First-principles data

Task: estimate the RPBE//rev-vdW-DF2 result for the reaction Si2H6* → SiH3SiH2* + H* on Si-terminated Mo3Si(110) precovered with 17.0 O per nm² (1.35 nm² cell) (remark: the surface itself rearranges; the layer rearranges into a lower form than its reference; it may split as it lands; the layer has a lower arrangement that the search missed; the barrier may be too high, as the path starts above the reactants' lowest state; counts from the reactant's rearranged layer; the top may be too high, as its layer is in a higher form than the reactant's; the search may have missed a lower arrangement of the layer; may include a further rebuilding of the surface; the reactant is unbound in this method, so this means little).
Answer: activation barrier relative to the adsorbed reactant 4.43 eV

Q: What does rev-vdW-DF2 give for the surface reaction CH3OH_ads → CH3_ads + OH_ads on Ru(0001) with a F precoverage of 11.8 × 10¹⁴ atoms/cm² (1.02 nm² cell) (remark: not checked against measurements)?
A: The energy of reaction with all species adsorbed separately is 1.09 eV.

Q: What does RPBE-D3//r2SCAN+rVV10 give for CO2/m-HfO2(001) (clean surface) (coverage 0.95 per nm², intact) (remark: the surface is metastable, as it has a lower form)?
A: The adsorbate binding energy Eb (more negative = stronger binding) is -1.24 eV.

Task: estimate the r2SCAN+rVV10//rev-vdW-DF2 result for N2H4 on Mo(321) precovered with 1.2 ethylbenzene molecules per nm² (1.67 nm² cell, PhEt: ethylbenzene) (remark: the same calculation in rev-vdW-DF2 missed its lab check on clean surfaces).
Answer: adsorption energy ΔE_ads (exothermic negative) -1.83 eV

Task: estimate the DD-r2SCAN result for Li on Be's site next to a vacancy of O in wurtzite BeO in P63mc (in its lowest form at each charge) (remark: not checked against measurements).
Answer: relaxation volume of the defect with charge +1, electron chemical potential at the VBM 6.9 Å3, relaxation volume (charge state +1, electron reservoir at the CBM) 15.0 Å3, ∂E^f/∂ε_biax, (001) plane, tensile ε > 0, q = +1, EF = VBM -138 meV/%, minimum ∂E_form/∂ε over orientations, uniaxial tension along [100] with lateral relaxation, charge state +1, Fermi level at Ev -75 meV/% and max ∂E_form/∂ε for [100] uniaxial stress, tension positive, maximum taken over orientations, charge state q = +1, εF = VBM -41 meV/%

Q: What does one-shot HSE06 on r2SCAN+rVV10 orbitals and geometries give for a Pbcn TiO2 (100) slab model (α-PbO2 prototype, 6 cation layers, no substrate) (indexed on a 4.5 × 5.5 × 4.9 Å cell, with 3 H2O taken up on each face per 27 Å² cell) (remark: not checked against measurements; some molecules are loosely bound and turn easily; sensitive to the arrangement of H)?
A: The IP − IP_bare (each from the bulk valence band edge and averaged over both faces) is -0.84 eV.

Task: estimate the LDA on r2SCAN+rVV10 geometries result for a free-standing (-111) film of 6 cation layers cut from monoclinic (P21/c) HfO2 (2×1 cell, bare, doped with 2 La for Hf and 1 O vacancy per 87 Å² cell, dopants in the second cation layer) (remark: not checked against measurements).
Answer: La dopant formation energy with hexagonal La2O3 as source and monoclinic HfO2 as sink 0.804 eV per La and change in vacuum-level discontinuity on dopant incorporation (surface near the dopants minus remote surface) -0.16 eV

Q: What does r2SCAN+rVV10 give for a w-AlN(0001) capacitor (Pt(111) electrodes, shorted, V = 0) (8 cation planes thick, fcc Pt strained to fit the film, single domain, with 1/3 F added for each outermost cation at its top interface, polarized away from the top interface) (remark: not checked against measurements; an interface reacted)?
A: The P⊥(mid-film)/P⊥(bulk) is 101 %.

Task: estimate the r2SCAN+rVV10 result for a free-standing Hf0.5Zr0.5O2 slab (parent phase: polar orthorhombic Pca21, orientation: (100), cation layers: 6) (polar axis c, Hf and Zr in alternate planes, 1×2 cell, bare, doped with 2 Ga for Hf and 1 O vacancy per 51 Å² cell, dopants in the outermost cation layer at the face with the lower vacuum level before doping) (remark: this method missed its lab check; the doped film is only metastable; the doped film is only metastable with the dopants in the middle).
Answer: Ga segregation energy relative to the film centre, negative when favourable -1.333 eV per Ga

Q: What does r2SCAN+rVV10 give for the reaction Al-N + CH3OH → Al-OCH3 + H-N of one molecule with one Al-N bond in amorphous-phase AlN (at one 1.89 Å bond picked as typical, with the attacked Al bonded to 4 N, and the leaving N to 4 Al at angles of 100°, 121° and 122° to the bond, before the molecule comes) (remark: a learned potential made the glass)?
A: The net Bader charge of the aluminum atom under attack is 2.42 e and the atoms-in-molecules (AIM) net charge of the leaving nitrogen is -2.39 e.

Task: estimate the r2SCAN+rVV10 result for the band of the Si-O stretch of OH bonded to Hf and Si (one mode per cell) at the reacting site before the step O-HfCl(OH)2* + H2O → O-Hf(OH)3* + HCl (earlier: HfCl4 binds at O-H and loses Cl as HCl, then H2O replaces the grafted group's Cl with OH, releasing HCl (twice)) on α-cristobalite SiO2(101) with 4.9 single silanols per nm² (1.6 nm² cell) (remark: such values missed their lab check in r2SCAN+rVV10).
Answer: band position (harmonic approximation) 840 cm⁻¹ and harmonic vibrational frequency upon H-to-D isotopic substitution 855 cm⁻¹

Q: What does LAK on r2SCAN geometries give for an O atom (bonded to 2 In and 1 Zn; 3.28 Å from the defect) at two interstitial H from a split H2 (charge 0; as one H on metal and a hydroxyl; the metals nearest to either H are Zn at 1.7 Å, Zn at 1.7 Å, Zn at 2.3 Å, Zn at 2.4 Å and Zn at 2.6 Å) in amorphous In-Zn mixed oxide with a molar In-to-Zn ratio of 1:5 (remark: such values missed their lab check; a learned potential made the glass)?
A: The ¹⁷O C_Q is 4.44 MHz.